With RPBE on rescaled r2SCAN geometries, we obtain for a freestanding 0.75 nm (100) film of ruthenium monoaluminide (No. 221) (ordered array of 5.6 fluorine adatoms per nm² on the upper face of 5 atomic layers ending in aluminum on both sides) a Fermi-level DOS normalized per conductor atom of 0.402 states/(eV atom).
With LDA on PBEsol geometries, we obtain for a random distribution of Zr on the Si sublattice of zirconium disilicide (No. 63) (defect-to-lattice-site ratio 2.9:100, corresponding to 4% of the silicon positions) (remark: many defects may have changed form on relaxing) an electronic density of states at the Fermi energy, N(EF) of 0.28 states/(eV atom).
With RPBE on rescaled PBEsol geometries, we obtain for a free-standing [10-10] nanowire (d = 0.43 nm) of cobalt metal (No. 194) (6 atoms/cell) (remark: a lower magnetic state may have been missed) an electronic density of states at the Fermi energy, N(EF) of 1.21 states/(eV atom).
Calculations on Al lattice sites left vacant at random in CuAl (No. 12) (defect-to-lattice-site ratio 6.0:100, corresponding to 12% of the aluminum positions) with LDA on PBEsol geometries yield an electronic density of states at the Fermi energy, N(EF) of 0.27 states/(eV atom).
Calculations on Fe lattice sites left vacant at random in iron disilicide (No. 123) (defect-to-lattice-site ratio 6.2:100, corresponding to 19% of the iron positions) with LDA on PBEsol geometries yield an electronic density of states at the Fermi energy, N(EF) of 0.28 states/(eV atom).
With r²SCAN, we obtain for a free-standing [010] nanowire (d = 0.57 nm) of dinickel silicide (No. 62) (modeled as a periodic Ni6Si3 cell of 9 atoms) (remark: another spin state competes) an electronic density of states at the Fermi energy, N(EF) of 0.554 states/(eV atom).
With RPBE on rescaled r2SCAN geometries, we obtain for a free-standing 1.07 nm thick (111) film of NiAl (Pm-3m) (13 atomic layers, both faces Al-terminated, with 7.1 Cl atoms/nm² adsorbed in an ordered layer on the top face) a Fermi-level DOS normalized per conductor atom of 0.475 states/(eV atom).
With LDA on PBEsol geometries, we obtain for Al lattice sites left vacant at random in PdAl (No. 198) (defect-to-lattice-site ratio 6.2:100, corresponding to 12% of the aluminum positions) an electronic density of states at the Fermi energy, N(EF) of 0.37 states/(eV atom).
With PBEsol on rescaled r2SCAN geometries, we obtain for a freestanding 2.97 nm (111) film of niobium metal (No. 229) (31 monolayers) (remark: a slightly lower magnetic state may exist) an electronic density of states at the Fermi energy, N(EF) of 1.37 states/(eV atom).
Calculations on a free-standing [001] nanowire (d = 1.02 nm) of moly disilicide (No. 139) (modeled as a periodic Mo16Si32 cell of 48 atoms) with RPBE on rescaled r2SCAN geometries yield an electronic density of states at the Fermi energy, N(EF) of 0.426 states/(eV atom).
With RPBE on rescaled r2SCAN geometries, we obtain for a freestanding 0.65 nm (110) film of zirconium mononitride (No. 225) (4 monolayers) (remark: functionals differ widely on its moments) an electronic density of states at the Fermi energy, N(EF) of 0.589 states/(eV atom).
Calculations on a free-standing 1.98 nm thick (111) film of TiSi2 (Fddd) (with a the shortest axis and c the longest, 32 atomic layers, both faces Si-terminated and cut 0.28 Å above the next Si layer) with r²SCAN (remark: partly reconstructed from the ideal cut) yield an electronic density of states at the Fermi energy, N(EF) of 0.427 states/(eV atom).
Calculations on a freestanding 2.99 nm (100) film of aluminium (No. 225) (15 monolayers) with r²SCAN yield an electronic density of states at the Fermi energy, N(EF) of 0.349 states/(eV atom).
Calculations on a freestanding 0.84 nm (10-10) film of molybdenum monophosphide (No. 187) (6-atomic-layer slab, asymmetric termination, ordered Cl adsorption on the P-terminated top side at a coverage of 9.7 × 10¹⁴ atoms/cm²) with r²SCAN yield a Fermi-level DOS normalized per conductor atom of 0.660 states/(eV atom).
Calculations on randomly distributed O interstitials in rhodium monosilicide (No. 62) (6.0 defects per 100 lattice sites) with LDA on PBEsol geometries (remark: many defects may have changed form on relaxing) yield an electronic density of states at the Fermi energy, N(EF) of 0.34 states/(eV atom).
Calculations on a freestanding 0.67 nm (110) film of molybdenum (No. 229) (3 atomic planes, ordered array of 7.1 F adatoms per nm² on the upper surface) with RPBE on rescaled r2SCAN geometries yield a Fermi-level DOS normalized per conductor atom of 0.723 states/(eV atom).